Calculated properties

DD-PBE0 on HSE06 geometries gives the hydrogen–titanium complex (H(i)–Ti(Hf)) in Hf1 O2 (Pca21) (charge +2, spin 1/2, about C1 symmetry, nucleus: Ti with 7 O at 1.89 to 2.43 Å and 1 H at 2.33 Å, part of the defect, 2.07 Å from the atom with the most spin) (remark: transition-metal guests' couplings missed their lab check; the electron may be partly the host's own; the orbital term is left out, and may be large) an axial component of the ⁴⁷Ti hyperfine tensor, (A∥ − a_iso)/2 of 0.23 MHz.